Computed values

Task: estimate the SevenNet-0+D3(BJ) (machine-learned potential) result for HfTiS4 in P2/m (at 4 GPa).
Answer: mean atomic volume 18.2 Å³ per atom